Simulation summary

Gd2BiO2 (I4/mmm), -2% biaxial strain in the (001) plane | hybrid DFT (HSE06) | net magnetic moment 2.80 μB/atom
Pd₄CoIr₇ (C2, #5) | DFT (r2SCAN) | density of states within about 0.4 eV of the Fermi level 1.034 states/eV per atom | spin polarisation near the Fermi level 1.42 % | largest spin moment on one atom 2.142 μB
manganese(III) oxide (R-3, #148), -2% biaxial strain in the (0001) plane | DFT (LDA) | net magnetic moment 1.60 μB/atom
HfTiNbSn (P4mm, #99), -0.8% biaxial strain in the (001) plane | HISS | calculated band gap 0.00 eV
PbNbS₃ (Pm-3m, #221) | DFT-PBEsol | formation energy -0.63 eV/atom
Nb₃CrAl₂B₂ (P3m1, #156), on the lattice of Nb3CrAl2C2 | DFT (r2SCAN) | elastic constant C33 306.9 GPa | elastic constant C44 155.9 GPa | Poisson's ratio (Hill average) 0.246 | longitudinal speed of sound in a polycrystal 7.649 km/s | transverse speed of sound in a polycrystal 4.442 km/s | elastic Debye temperature 613.7 K
CuAsO₄ (C2/m, #12) | r²SCAN+D4 (remark: doubtful: it includes the strain energy of another functional's geometry) | formation energy -0.99 eV/atom
NbAlF₃ (Pm-3m, #221), on the lattice of NbInF3 | LDA (VWN) | calculated band gap 0.00 eV
NbWAu₈ (P4/m, #83) | optB88-vdW (remark: doubtful: it includes the strain energy of another functional's geometry) | formation energy 0.23 eV/atom
TiMo2TaSe8 (P-6m2) | rev-vdW-DF2 | volume 21.3 Å³/atom
Ir4Ru5 (I4/mmm) | mBEEF | density of states within about 0.2 eV of the Fermi level 0.970 states/eV per atom
RbKNaP (P6₃mc, #186) | DFT-PBEsol | elastic Debye temperature 217.7 K